DFT results

When KLaF4 in Pnma, orthorhombic is calculated with DFT (r2SCAN), the conduction-band effective mass along b is 20 m_e.
We ran DFT (r2SCAN) on Nd2O3 in P-3m1 and found that its me* in the ab plane is 0.75 m_e and its electron m* (∥ c) is 0.97 m_e.
When CsGe in I41/acd is calculated with DFT (r2SCAN), the me* in the ab plane is 0.66 m_e and the electron m* (∥ c) is 0.63 m_e.
We ran r²SCAN+rVV10 on C30H30O4 in P-1, triclinic and found that its electron m* at 2° relative to [1−10] is 6.3 m_e.
When ordered Cs0.375Rb0.125K0.5Cl in R-3m, rhombohedral is calculated with r²SCAN+rVV10, the me* in the ab plane is 0.43 m_e and the electron m* (∥ c) is 0.46 m_e.
When C18H9Cl2N3O3 in P-1, triclinic is calculated with r²SCAN+rVV10, the me* at 6° from a is 17 m_e.
We ran r²SCAN+rVV10 on Cs3Ca2CdCl9 in P-3m1, trigonal and found that its me* in the ab plane is 0.74 m_e and its electron m* (∥ c) is 0.81 m_e.
When Li3Sr2TaN4 in Pnnm, orthorhombic is calculated with DFT (r2SCAN), the electron m* (∥ a) is 0.70 m_e, the electron m* (∥ c) is 0.71 m_e and the conduction-band effective mass along b is 1.4 m_e.
We ran r²SCAN+rVV10 on HfTeS4 in C2/m, monoclinic and found that its conduction-band effective mass along b is 0.20 m_e, its conduction-band effective mass at 14° from the c axis is 0.45 m_e and its electron eff. mass (14° off the (100) normal) is 3.8 m_e.
When HgZr2Br4 in C2/m, monoclinic is calculated with r²SCAN+rVV10, the conduction-band effective mass along b is 0.35 m_e, the electron m* at 23° relative to [101] is 2.4 m_e and the electron m* at 30° relative to [10−1] is 15 m_e.
We ran r²SCAN+rVV10 on Sb2Te2O7 in C2/m, monoclinic and found that its electron eff. mass (4° off the (100) normal) is 0.72 m_e, its conduction-band effective mass along b is 1.0 m_e and its conduction-band effective mass at 4° from the c axis is 3.2 m_e.
When NaPb2PuBr8 in P-1 is calculated with r²SCAN+rVV10, the me* along [1−10] is 4.8 m_e and the electron m* at 2° relative to [110] is 30 m_e.
We ran r²SCAN+rVV10 on RbInAs in C2/m, monoclinic and found that its conduction-band effective mass along b is 0.17 m_e, its electron m* at 3° relative to [10−1] is 0.29 m_e and its electron m* at 23° relative to [101] is 0.66 m_e.
When BiZrO4 in P-1, triclinic is calculated with DFT (r2SCAN), the electron m* at 5° relative to [01−1] is 0.72 m_e, the electron m* at 24° relative to [1−1−1] is 1.2 m_e and the electron m* at 13° relative to [111] is 2.1 m_e.
We ran DFT (r2SCAN) on orthorhombic AgSCN and found that its electron m* (∥ c) is 0.50 m_e, its conduction-band effective mass along b is 0.92 m_e and its electron m* (∥ a) is 1.4 m_e.
When Tl3Er3PaS8 in R-3m is calculated with r²SCAN+rVV10, the me* in the ab plane is 2.0 m_e and the electron m* (∥ c) is 1.8 m_e.
When Sr4Mn3O8Cl2 in I4/mmm, tetragonal is calculated with r²SCAN+U, the me* in the ab plane is 0.29 m_e.
When InCl3 in C2/m, monoclinic is calculated with r²SCAN+rVV10, the electron m* at 12° relative to [101] is 0.53 m_e, the electron m* at 11° relative to [10−1] is 0.57 m_e and the conduction-band effective mass along b is 0.59 m_e.
We ran r²SCAN+rVV10 on La3ScSe6 in Pnnm and found that its electron m* (∥ c) is 0.36 m_e, its conduction-band effective mass along b is 0.59 m_e and its electron m* (∥ a) is 0.69 m_e.
When C21H15BrN2S in P-1, triclinic is calculated with r²SCAN+rVV10, the conduction-band effective mass along b is 3.3 m_e and the electron m* at 12° relative to [10−1] is 34 m_e.
When C26H20FeN10O4S2 in P-1, triclinic is calculated with r²SCAN+rVV10, the electron effective mass me* (5° off the b-axis) is 6.0 m_e and the conduction-band effective mass at 4° from the c axis is 50 m_e.
We ran r²SCAN+rVV10 on BaGdCuSe2S in Cmcm and found that its electron m* (∥ a) is 0.36 m_e, its conduction-band effective mass along b is 0.69 m_e and its electron m* (∥ c) is 0.88 m_e.
When GaTe in R-3m is calculated with r²SCAN+rVV10, the me* in the ab plane is 0.24 m_e and the electron m* (∥ c) is 0.26 m_e.
When Zn2(O2)F4 in Cm, monoclinic is calculated with r²SCAN+rVV10, the electron m* (∥ a) is 3.2 m_e and the conduction-band effective mass along b is 7.2 m_e.